DFT results

When Ru self-diffusion along the Σ7 (0001) twist grain boundary in hcp Ru is calculated with r²SCAN (remark: this method missed its lab check), the activation energy for Ru vacancy migration along [31̄2̄0] is 1.57 eV, the activation energy for Ru vacancy migration along [1̄54̄0] is 1.57 eV, the ruthenium self-interstitial migration barrier, [31̄2̄0] direction is 0.40 eV and the ruthenium self-interstitial migration barrier, [1̄54̄0] direction is 0.40 eV.